Computed values

Ga2AlAsSb2 (C222) by SCAN (remark: doubtful: it includes the strain energy of another functional's geometry) => formation energy -0.25 eV/atom
R-Nb2O5 by MACE-MPA-0 (machine-learned potential) => formation energy -2.74 eV/atom [expt.: Nb2O5 (phase not stated): formation enthalpy -2.82 eV/atom (298 K, combustion calorimetry)]
VCr2Co4Rh (I4/mmm) by DFT-PBEsol => formation energy -0.04 eV/atom
BaGe7As3P9 (P1) by DFT-r2SCAN => formation energy -0.21 eV/atom
GaAl2P3 (Cmc21) by SevenNet-l3i5 (machine-learned potential) => formation energy -0.57 eV/atom
MoTe2, sheet by DFT-HSE06 => formation energy -0.33 eV/atom
MgHg4Te5 (R3m) by SevenNet-l3i5 (machine-learned potential) => formation energy -0.31 eV/atom
MoPt3Ni3 (P63/m) by DFT-PBEsol => formation energy -0.13 eV/atom
CsTiTeSe (Cc) by DFT-r2SCAN => formation energy -1.30 eV/atom
V6CrOsRu4 (Immm) by DFT-HSE06 => formation energy -0.32 eV/atom
RuCo2Ni2Al5 (P4mm) by MACE-MPA-0 (machine-learned potential) => formation energy -0.64 eV/atom
Nb2Co2GaAs (I-42d) by MACE-MPA-0 (machine-learned potential) => formation energy -0.35 eV/atom